Simulation summary

When [SnF3]⁻(aq) (trigonal-pyramidal geometry, singlet state) is calculated with B3LYP-D4/C-PCM with no outer waters, the Sn–F bond distance is 2.079 angstrom.